diamond cubic silicon (space group #227), pair made of substitutional Ge and a vacancy, charge +1, spin 1/2, about Cs symmetry, nucleus: Si with 3 Si at 2.34 Å, with the most spin by DFT-HSE06 (remark: sensitive to the k-mesh; rough, as it's sensitive to the k-mesh; the isotropic part lacks core polarization) => ²⁹Si principal hyperfine coupling constant (smallest in magnitude) -285 MHz, ²⁹Si principal hyperfine coupling constant (intermediate in magnitude) -285 MHz, silicon-29 hyperfine interaction along the principal axis of strongest coupling -453 MHz
4H-silicon carbide, pair made of B at the Si position and O at the C position, 4H polytype, charge 0, spin 1/2, on the hexagonal site of C and the quasi-cubic site of Si, about Cs symmetry, nucleus: Si with 4 C at 1.88 to 1.92 Å, 2.63 Å from the atom with the most spin by DFT-HSE06 (remark: the isotropic part lacks core polarization) => ²⁹Si principal hyperfine coupling constant (smallest in magnitude) -7.30 MHz, ²⁹Si principal hyperfine coupling constant (intermediate in magnitude) -8.20 MHz, silicon-29 hyperfine interaction along the principal axis of strongest coupling -15.2 MHz